PBE0-D3(BJ)//ωB97X-D3(BJ) gives the gas-phase protolysis Pt(MeCp)(CH3)3 + HI → Pt(MeCp)(CH3)2I + CH4 (remark: the same calculation in ωB97M-V missed its lab check on activation energies) a transition-state enthalpy at 298 K (relative to the separated reactants, singlet path, step 1 of 2) of 64.5 kJ/mol.

r2SCAN-D4//ωB97X-D3(BJ) gives the gas-phase ligand exchange Ir(hfac)(CO)2 + AlH3 → IrH(CO)2 + AlH2(hfac) (hfac: hexafluoroacetylacetonate) (remark: not checked against measurements) a transition-state enthalpy at 298 K (relative to the separated reactants, singlet path, step 1 of 2) of -27.7 kJ/mol.